a single ruthenium solute atom on a substitutional site 1.5 Å below the (100) surface of tungsten was studied in BEEF-vdW on rescaled rev-vdW-DF2 geometries (remark: the same calculation in rev-vdW-DF2 missed its lab check on pure metals), where its E_f(Ru_W) with respect to solid Ru and W equals 0.59 eV and its segregation energy E_seg with respect to the same type of site at a depth of 4.6 Å (negative if this site is favoured) equals 0.01 eV.
Al-terminated Al3Ta(110) with one Ta atom 1.3 Å below the surface replaced by Ga (Ga relaxes off the site) was studied in r2SCAN+rVV10 on rescaled rev-vdW-DF2 geometries (remark: the same calculation in rev-vdW-DF2 missed its lab check on pure metals), where its substitutional incorporation energy (Ga source: gaseous GaH3 minus 3/2 H2, Ta sink: crystalline Ta) equals 0.25 eV and its segregation energy E_seg with respect to the same type of site at a depth of 4.0 Å (negative if this site is favoured) equals -0.58 eV.
Within RPBE on r2SCAN geometries, substitutional Zn on the Ta site in amorphous TaN (mean over sites) (remark: not checked against measurements; a learned potential made the glass) is found to have a substitution energy relative to bulk Zn and bulk Ta of 1.76 eV.
Within r2SCAN, substitutional Ta on the W site in amorphous W2N (mean over sites) (remark: not checked against measurements; a learned potential made the glass) is found to have a substitution energy relative to bulk Ta and bulk W of -0.68 eV.
Within BEEF-vdW on rescaled rev-vdW-DF2 geometries, Ta-substituted PtSi(011) (Si-terminated, one Si → Ta, site depth 5.1 Å) (axes b < a < c) (remark: the same calculation in rev-vdW-DF2 missed its lab check on pure metals) is found to have an E_f(Ta_Si) with respect to solid Ta and Si of 1.88 eV.
Within RPBE on rescaled rev-vdW-DF2 geometries, tin incorporated at one Si lattice site 0.5 Å beneath the Si-terminated (112) surface of MoSi2 (tetragonal) (remark: the same calculation in rev-vdW-DF2 missed its lab check on pure metals) is found to have a substitution energy E_sub (Sn from solid α-Sn, Si to solid Si) of 0.24 eV and a segregation energy E_seg with respect to the same type of site at a depth of 4.4 Å (negative if this site is favoured) of -1.72 eV.
Si/Ti-terminated TiSi(210) with one Ti atom 0.4 Å below the surface replaced by F (axes b < c < a, F relaxes off the site) was studied in rev-vdW-DF2 (remark: this method missed its lab check on pure metals), where its energy to replace one titanium atom with fluorine, referred to gaseous HF less half a molecule of H2 and to solid titanium equals 1.03 eV and its segregation energy E_seg with respect to the same type of site at a depth of 5.1 Å (negative if this site is favoured) equals -2.83 eV.
Within RPBE on rescaled rev-vdW-DF2 geometries, O_Al in Al3Sc(111) (Al/Sc-terminated, site depth 2.5 Å) (O relaxes off the site) (remark: the same calculation in rev-vdW-DF2 missed its lab check on pure metals; metastable, as the impurity lies lower away from the site) is found to have an O-for-Al substitutional energy with μ(O) = E(H2O, gas) − E(H2, gas) and μ(Al) = E(solid Al) per atom of 0.64 eV and a segregation energy E_seg with respect to the same type of site at a depth of 4.9 Å (negative if this site is favoured) of -0.15 eV.
Sn_Ni in NiSi(010) (Ni/Si-terminated, site depth 5.0 Å) (axes b < a < c) was studied in rev-vdW-DF2 (remark: this method missed its lab check on pure metals), where its substitution energy (Sn taken from solid α-Sn, Ni returned to ferromagnetic solid Ni) equals 3.97 eV.
Within BEEF-vdW on rescaled rev-vdW-DF2 geometries, Si-terminated NbSi2(10-12) with one Nb atom 0.7 Å below the surface replaced by Zn (remark: the same calculation in rev-vdW-DF2 missed its lab check on pure metals) is found to have an E_f(Zn_Nb) with respect to solid Zn and Nb of 1.61 eV and a segregation energy E_seg with respect to the same type of site at a depth of 4.1 Å (negative if this site is favoured) of -2.09 eV.
Within rev-vdW-DF2, one sulfur atom replacing silicon in the outermost plane of the silicon-terminated (111) face of TiSi2 in the C54 structure (axes a < b < c) (remark: this method missed its lab check on pure metals; the clean surface is partly reconstructed) is found to have a S-for-Si substitutional energy with μ(S) = E(H2S, gas) − E(H2, gas) and μ(Si) = E(solid Si) per atom of -1.41 eV and a segregation energy E_seg with respect to the same type of site at a depth of 4.4 Å (negative if this site is favoured) of -1.27 eV.
substitutional As at a top-layer Si site of the Si-terminated NiSi2(111) surface was studied in r2SCAN+rVV10 on rescaled rev-vdW-DF2 geometries (remark: the same calculation in rev-vdW-DF2 missed its lab check on pure metals), where its substitutional incorporation energy (As source: gaseous AsH3 minus 3/2 H2, Si sink: crystalline Si) equals -0.94 eV and its segregation energy E_seg with respect to the same type of site at a depth of 4.6 Å (negative if this site is favoured) equals -1.38 eV.
As_Al in RuAl(110) (Al/Ru-terminated, site depth 4.2 Å) was studied in BEEF-vdW on rescaled rev-vdW-DF2 geometries (remark: the same calculation in rev-vdW-DF2 missed its lab check on pure metals), where its substitutional incorporation energy (As source: gaseous AsH3 minus 3/2 H2, Al sink: crystalline Al) equals -0.02 eV.
substitutional S at a top-layer Si site of the Si-terminated IrSi(011) surface (axes b < a < c) was studied in BEEF-vdW on rescaled rev-vdW-DF2 geometries (remark: the same calculation in rev-vdW-DF2 missed its lab check on pure metals), where its S-for-Si substitutional energy with μ(S) = E(H2S, gas) − E(H2, gas) and μ(Si) = E(solid Si) per atom equals 0.14 eV.
Within BEEF-vdW on rescaled rev-vdW-DF2 geometries, Al/Ir-terminated IrAl(110) with one Ir atom 0.3 Å below the surface replaced by Sn (remark: the same calculation in rev-vdW-DF2 missed its lab check on pure metals) is found to have a substitution energy E_sub (Sn from solid α-Sn, Ir to solid Ir) of 0.86 eV and a segregation energy E_seg with respect to the same type of site at a depth of 4.4 Å (negative if this site is favoured) of -3.24 eV.
the (111) face of platinum with one antimony atom incorporated substitutionally in its first atomic layer was studied in rev-vdW-DF2 (remark: this method missed its lab check on pure metals), where its substitutional incorporation energy (Sb source: gaseous SbH3 minus 3/2 H2, Pt sink: crystalline Pt) equals -3.26 eV and its segregation energy E_seg with respect to the same type of site at a depth of 4.6 Å (negative if this site is favoured) equals -1.19 eV.
gallium substituted for one silicon atom 4.2 Å beneath the silicon-terminated (011) surface of RhSi with the MnP-type structure (axes b < a < c) was studied in BEEF-vdW on rescaled rev-vdW-DF2 geometries (remark: the same calculation in rev-vdW-DF2 missed its lab check on pure metals), where its substitutional incorporation energy (Ga source: gaseous GaH3 minus 3/2 H2, Si sink: crystalline Si) equals -0.67 eV.
Within r2SCAN+rVV10 on rescaled rev-vdW-DF2 geometries, Cu in place of one Mo atom 4.4 Å below the Mo(110) surface (remark: the same calculation in rev-vdW-DF2 missed its lab check on pure metals) is found to have an E_f(Cu_Mo) with respect to solid Cu and Mo of 1.17 eV.
Within rev-vdW-DF2, Al/Rh-terminated RhAl(110) with one Rh atom 2.3 Å below the surface replaced by I (remark: this method missed its lab check on pure metals; metastable, as a structure with a displaced host atom lies over 1 eV lower) is found to have an energy to replace one rhodium atom with iodine, referred to gaseous HI less half a molecule of H2 and to solid rhodium of 5.34 eV and a segregation energy E_seg with respect to the same type of site at a depth of 4.3 Å (negative if this site is favoured) of -1.43 eV.
Within BEEF-vdW on rescaled rev-vdW-DF2 geometries, Rh in place of one Ir atom 4.4 Å below the Ir(111) surface (remark: the same calculation in rev-vdW-DF2 missed its lab check on pure metals) is found to have an E_f(Rh_Ir) with respect to solid Rh and Ir of -0.07 eV.
a single silicon solute atom on a substitutional site 3.7 Å below the (110) surface of copper was studied in r2SCAN+rVV10 on rescaled rev-vdW-DF2 geometries (remark: the same calculation in rev-vdW-DF2 missed its lab check on pure metals), where its E_f(Si_Cu) with respect to solid Si and Cu equals -0.29 eV.
stepped Rh(211) with one Rh atom at a depth of 2.2 Å replaced by I was studied in RPBE on rescaled rev-vdW-DF2 geometries (remark: the same calculation in rev-vdW-DF2 missed its lab check on pure metals; metastable, as a structure with a displaced host atom lies over 1 eV lower), where its energy to replace one rhodium atom with iodine, referred to gaseous HI less half a molecule of H2 and to solid rhodium equals 2.54 eV and its segregation energy E_seg with respect to the same type of site at a depth of 4.5 Å (negative if this site is favoured) equals -0.38 eV.
Within rev-vdW-DF2, stepped Ru(10-15) with one Ru atom at a depth of 2.3 Å replaced by F (remark: this method missed its lab check on pure metals; metastable, as the impurity lies over 1 eV lower away from the site) is found to have an energy to replace one ruthenium atom with fluorine, referred to gaseous HF less half a molecule of H2 and to solid ruthenium of 3.93 eV and a segregation energy E_seg with respect to the same type of site at a depth of 3.9 Å (negative if this site is favoured) of -0.50 eV.
Within BEEF-vdW on rescaled rev-vdW-DF2 geometries, Al/Ni-terminated NiAl(110) with one Ni atom 2.1 Å below the surface replaced by Sc (remark: the same calculation in rev-vdW-DF2 missed its lab check on pure metals) is found to have a reaction energy for substituting Sc for Ni, consuming solid Sc and forming ferromagnetic solid Ni of 1.46 eV and a segregation energy E_seg with respect to the same type of site at a depth of 4.2 Å (negative if this site is favoured) of -0.40 eV.